DFT results

compound, case, theory, remark, result
"amorphous mixed oxide of indium, gallium and zinc in the atomic proportions 3:1:2", nearest metal to an H on metal at an O vacancy holding one H (charge -1; with two electrons trapped on metals), HSE06 ΔSCF on r2SCAN geometries, not checked against measurements; a learned potential made the glass; most sites may ionize in a larger cell; most sites are probably less stable than at charge +1, 1σ scatter in ΔE_B(Ga 2p) over 4 sites where the atom is Ga 0.41 eV; 1σ scatter in ΔE_B(Zn 2p) over 9 sites where the atom is Zn 0.29 eV
"amorphous mixed oxide of indium, gallium and zinc in the atomic proportions 5:1:3", metal with a share of the trapped electrons at an O vacancy holding one H (charge -1; with two electrons trapped on metals), HSE06 ΔSCF on r2SCAN geometries, not checked against measurements; a learned potential made the glass; most sites may ionize in a larger cell; most sites are probably less stable than at charge +1, 1σ scatter in ΔE_B(Ga 2p) over 4 sites where the atom is Ga 0.30 eV; 1σ scatter in ΔE_B(In 3d) over 30 sites where the atom is In 0.20 eV